| Crystal | Space group | System | Theory | Remark | Result |
|---|---|---|---|---|---|
| Ho2Mo2C3 | C2/m | - | r2SCAN | - | energy of formation -0.48 eV per atom |
| Mo3O2S7(100) surface | Amm2 | another cut | r2SCAN+D4 | may be polar | surface energy 3.83 J/m² |